{"compound": "Br8Fe2KNi", "space_group": "P1", "method": "r2SCAN+U+rVV10", "density-of-states mass of conduction electrons [m_e]": 8.2, "effective conduction band density of states (300 K) [per cm³]": 5.9e+20, "spacing of the two lowest conduction bands in the spin channel of the CBM [eV]": 0.06, "absolute energy difference between the majority- and minority-spin conduction band edges [eV]": 0.95, "effective mass of a hole (m*_h) [m_e]": 8.8, "m*_DOS,h [m_e]": 7.3}
{"compound": "Cs2Cu2S4Ti", "space_group": "P4_2/mcm", "method": "r2SCAN+rVV10", "density-of-states mass of conduction electrons [m_e]": 0.86, "effective conduction band density of states (300 K) [per cm³]": 2e+19, "energy offset of the second conduction band from the first [eV]": 0.03, "effective mass of a hole (m*_h) [m_e]": 1.8, "m*_DOS,h [m_e]": 2.4, "effective density of states in the valence band at 300 K [per cm³]": 9.4e+19}
{"compound": "Gd6TcO12", "space_group": "R-3", "method": "r²SCAN", "density-of-states mass of conduction electrons [m_e]": 5.9, "effective conduction band density of states (300 K) [per cm³]": 3.6e+20, "spacing of the two lowest conduction bands in the spin channel of the CBM [eV]": 0.00, "absolute energy difference between the majority- and minority-spin conduction band edges [eV]": 0.40, "effective mass of a hole (m*_h) [m_e]": 8.8, "m*_DOS,h [m_e]": 12}
{"compound": "Ba2Li3Se6U", "space_group": "C2/m", "method": "r2SCAN+rVV10", "density-of-states mass of conduction electrons [m_e]": 12, "effective conduction band density of states (300 K) [per cm³]": 1.1e+21, "spacing of the two lowest conduction bands in the spin channel of the CBM [eV]": 0.00, "m*_DOS,h [m_e]": 23, "effective density of states in the valence band at 300 K [per cm³]": 2.7e+21, "separation of the two highest valence bands in the VBM spin channel [eV]": 0.04}
{"compound": "Al3H12La", "space_group": "R-3m", "method": "r²SCAN", "density-of-states mass of conduction electrons [m_e]": 5.6, "effective conduction band density of states (300 K) [per cm³]": 3.3e+20, "energy offset of the second conduction band from the first [eV]": 0.27, "effective mass of a hole (m*_h) [m_e]": 1.2, "m*_DOS,h [m_e]": 3.2, "effective density of states in the valence band at 300 K [per cm³]": 1.5e+20}
{"compound": "LiMnVF6", "space_group": "P42nm", "method": "r2SCAN+U", "density-of-states mass of conduction electrons [m_e]": 38, "effective conduction band density of states (300 K) [per cm³]": 5.9e+21, "spacing of the two lowest conduction bands in the spin channel of the CBM [eV]": 1.22, "effective mass of a hole (m*_h) [m_e]": 22, "m*_DOS,h [m_e]": 15, "effective density of states in the valence band at 300 K [per cm³]": 1.4e+21}
{"compound": "F5KSi", "space_group": "Imm2", "method": "r²SCAN", "density-of-states mass of conduction electrons [m_e]": 0.63, "effective conduction band density of states (300 K) [per cm³]": 1.3e+19, "energy offset of the second conduction band from the first [eV]": 3.65, "effective mass of a hole (m*_h) [m_e]": 17, "m*_DOS,h [m_e]": 14, "effective density of states in the valence band at 300 K [per cm³]": 1.3e+21}
{"compound": "Pr3Si2S8Cl", "space_group": "C2/c", "method": "r²SCAN", "density-of-states mass of conduction electrons [m_e]": 2.8, "effective conduction band density of states (300 K) [per cm³]": 1.2e+20, "energy offset of the second conduction band from the first [eV]": 0.00, "effective mass of a hole (m*_h) [m_e]": 2.5, "m*_DOS,h [m_e]": 6.7, "effective density of states in the valence band at 300 K [per cm³]": 4.3e+20}
{"compound": "Ag3Al2F9", "space_group": "R-3c", "method": "r²SCAN", "density-of-states mass of conduction electrons [m_e]": 0.50, "effective conduction band density of states (300 K) [per cm³]": 8.9e+18, "energy offset of the second conduction band from the first [eV]": 2.77, "effective mass of a hole (m*_h) [m_e]": 18, "m*_DOS,h [m_e]": 36, "effective density of states in the valence band at 300 K [per cm³]": 5.4e+21}
{"compound": "BiFMoO4", "space_group": "P2_1/c", "method": "r²SCAN", "density-of-states mass of conduction electrons [m_e]": 1.7, "effective conduction band density of states (300 K) [per cm³]": 5.3e+19, "energy offset of the second conduction band from the first [eV]": 0.07, "effective mass of a hole (m*_h) [m_e]": 2.4, "m*_DOS,h [m_e]": 5.3, "effective density of states in the valence band at 300 K [per cm³]": 3e+20}
{"compound": "Br8CdTl2", "space_group": "C2/m", "method": "r2SCAN+rVV10", "density-of-states mass of conduction electrons [m_e]": 0.42, "effective conduction band density of states (300 K) [per cm³]": 6.7e+18, "energy offset of the second conduction band from the first [eV]": 0.40, "effective mass of a hole (m*_h) [m_e]": 1.8, "m*_DOS,h [m_e]": 4.3, "effective density of states in the valence band at 300 K [per cm³]": 2.3e+20}
{"compound": "Ce2EuS8Si2", "space_group": "Cc", "method": "r²SCAN", "density-of-states mass of conduction electrons [m_e]": 24, "effective conduction band density of states (300 K) [per cm³]": 2.9e+21, "spacing of the two lowest conduction bands in the spin channel of the CBM [eV]": 0.00, "absolute energy difference between the majority- and minority-spin conduction band edges [eV]": 0.81, "m*_DOS,h [m_e]": 25, "effective density of states in the valence band at 300 K [per cm³]": 3.1e+21}
{"compound": "AcNaO4Ti", "space_group": "P4/nmm", "method": "r²SCAN", "density-of-states mass of conduction electrons [m_e]": 2.5, "effective conduction band density of states (300 K) [per cm³]": 9.7e+19, "energy offset of the second conduction band from the first [eV]": 0.00, "effective mass of a hole (m*_h) [m_e]": 2.4, "m*_DOS,h [m_e]": 7.6, "effective density of states in the valence band at 300 K [per cm³]": 5.3e+20}
{"compound": "CsZnCrSe3", "space_group": "P21/m", "method": "r2SCAN+rVV10", "density-of-states mass of conduction electrons [m_e]": 0.57, "effective conduction band density of states (300 K) [per cm³]": 1.1e+19, "spacing of the two lowest conduction bands in the spin channel of the CBM [eV]": 0.36, "absolute energy difference between the majority- and minority-spin conduction band edges [eV]": 0.92, "effective mass of a hole (m*_h) [m_e]": 1.5, "m*_DOS,h [m_e]": 1.5}
{"compound": "Al3CuLa4O12", "space_group": "Im-3m", "method": "r²SCAN", "density-of-states mass of conduction electrons [m_e]": 8.3, "effective conduction band density of states (300 K) [per cm³]": 6e+20, "spacing of the two lowest conduction bands in the spin channel of the CBM [eV]": 0.00, "effective mass of a hole (m*_h) [m_e]": 3.3, "m*_DOS,h [m_e]": 8.1, "effective density of states in the valence band at 300 K [per cm³]": 5.8e+20}
{"compound": "RbGeI3 (rubidium germanium iodide)", "space_group": "Pnma", "method": "r2SCAN+rVV10", "density-of-states mass of conduction electrons [m_e]": 1.6, "effective conduction band density of states (300 K) [per cm³]": 5.2e+19, "energy offset of the second conduction band from the first [eV]": 0.00, "effective mass of a hole (m*_h) [m_e]": 0.94, "m*_DOS,h [m_e]": 1.5, "effective density of states in the valence band at 300 K [per cm³]": 4.4e+19}